DFT results

r2SCAN+rVV10 run on tetragonal SnAu4BaSb2 (P4/mmm) finished: d_NN(Au–Sb) = 2.75 Å, d_NN(Au–Sn) = 2.85 Å, d_NN(Ba–Au) = 3.65 Å
r²SCAN run on tetragonal Pt2TiScCa (I-4m2) finished: d_NN(Sc–Pt) = 2.62 Å, d_NN(Ti–Pt) = 2.62 Å, d_NN(Ca–Pt) = 3.38 Å
r²SCAN run on Ag2Au9Ga4 (P-3m1) finished: d_NN(Au–Ga) = 2.59 Å, Au–Au nearest-neighbor distance = 2.82 Å, d_NN(Ag–Au) = 2.88 Å
r²SCAN run on triclinic In3Ba8 (P-1) finished: d_NN(Ba–In) = 3.56 Å
r²SCAN run on monoclinic Pd3NiTiZrHfAs4 (Pm) finished: d_NN(Ni–As) = 2.39 Å, d_NN(Pd–As) = 2.46 Å, d_NN(Ti–As) = 2.53 Å, d_NN(Zr–As) = 2.72 Å, d_NN(Hf–As) = 2.74 Å
r²SCAN run on orthorhombic Cu3IrY4 (Pmm2) finished: Cu–Cu nearest-neighbor distance = 2.60 Å, d_NN(Ir–Cu) = 2.69 Å, d_NN(Y–Cu) = 2.86 Å, d_NN(Y–Ir) = 2.86 Å
r²SCAN run on BaIrSnGe2 (I4mm) finished: d_NN(Ir–Ge) = 2.51 Å, d_NN(Ir–Sn) = 2.64 Å, d_NN(Ba–Sn) = 3.45 Å
r²SCAN run on rhombohedral Pt7Pd2La3 (R-3m) finished: Pt–Pt nearest-neighbor distance = 2.70 Å, d_NN(Pd–Pt) = 2.74 Å, d_NN(La–Pt) = 3.10 Å, d_NN(La–Pd) = 3.14 Å